Computed values

| Formula | Space group | Theory | Result |
|---|---|---|---|
| Co3Ni2Pt2 | C2/m | r²SCAN | compression modulus 220 GPa |
| CaMg14CrO16 | Pmmm | r2SCAN+U | average atomic basin volume of calcium from Bader analysis 9.7 Å³; average atomic basin volume of magnesium from Bader analysis 4.6 Å³; average atomic basin volume of chromium from Bader analysis 9.2 Å³; average atomic basin volume of oxygen from Bader analysis 14.3 Å³ |
| BaAg5Al2 | Immm | r²SCAN | shortest Ag–Al bond length 2.60 angstrom; shortest Ba–Al bond length 3.51 angstrom |
| TaCu4Au | F-43m | r²SCAN | energy above hull (E_hull) 40 meV per atom; cohesive energy 4.51 eV/atom; mass per unit volume 13.35 g/cm^3; formation energy per atom including spin-orbit coupling -0.030 eV/atom |
| Sr6Te5 | C2/m | r2SCAN+rVV10 | 5s orbital population per Te atom (occupied states) 1.8; occupied Te 5s band center relative to the valence band maximum -11.59 eV; 5p orbital population per Te atom (occupied states) 5.4; occupied Te 5p band center relative to the valence band maximum -3.18 eV |
| SbKr3F11 | P-1 | r2SCAN+rVV10 | Vzz(Sb) -1.45 ×10²¹ V/m²; (Vxx − Vyy)/Vzz at the Sb site 0.46; modulus of the antimony nuclear quadrupole coupling e²Qq/h 19.0 MHz; highest zero-field quadrupole resonance frequency of the Sb nuclei 5.49 MHz |
| CuCdNp2O8 | Cmmm | r²SCAN | shortest Np–O bond length 1.90 angstrom; shortest Cu–O bond length 1.97 angstrom; shortest Cd–O bond length 2.11 angstrom |
| K3BiCl6 | P21/c | r2SCAN+rVV10 | occupied Cl 3p band center relative to the valence band maximum -1.38 eV |